At the HSE06 level, Ti on Hf's site next to a vacancy of O in HfO2 (Pca21) (charge -1, spin 1/2, on the O site with 4 Hf at a mean 2.18 Å, about C1 symmetry, nucleus: Hf with 6 O at 2.04 to 2.21 Å, 3.35 Å from the atom with the most spin) (remark: hardly checked against measurements for such a metal; the electron may be partly the host's own; the isotropic part lacks core polarization) shows a hafnium-177 hyperfine interaction tensor eigenvalue closest to zero of -2.40 MHz, an intermediate-magnitude principal value of the ¹⁷⁷Hf hyperfine tensor of -4.19 MHz and a hafnium-177 hyperfine interaction tensor eigenvalue farthest from zero of -5.16 MHz.